First-principles data

Compound  System  Theory  Remark  Bulk-referenced out-of-plane strain between cation planes 1 and 2 (labeled from the higher-vacuum-level side) [%]  Bulk-referenced out-of-plane strain between cation planes 2 and 3 (labeled from the higher-vacuum-level side) [%]  Bulk-referenced out-of-plane strain between cation planes 3 and 4 (labeled from the higher-vacuum-level side) [%]  Bulk-referenced out-of-plane strain between cation planes 4 and 5 (labeled from the higher-vacuum-level side) [%]
free-standing (-111) slab of monoclinic (P21/c) Hf0.5Zr0.5O2 with 5 cation layers  Hf and Zr in alternate planes, with 4 HF taken up on each face per 44 Å² cell  r2SCAN+rVV10  not checked against measurements; sensitive to the arrangement of H  1.0  0.6  0.6  0.9